compound, system, theory, remark, "back-bond strength as mean ICOHP before modification, Hf–O bonds that stay intact at surface Hf bonding to 1 added F [eV]", "ICOHP_avg,after of retained Hf–O back bonds for surface Hf coordinated by 1 added F [eV]"
"aminated monoclinic HfO2(001), with 3.8 bridging NH2 and 3.8 bridging OH per nm², after adsorbing 7.6 HF per nm²", 1.05 nm² cell, r2SCAN+rVV10, "a rebuilt layer, which a real surface needn't reach; from a provisional projection; the starting surface has a lower form", -4.40, -4.68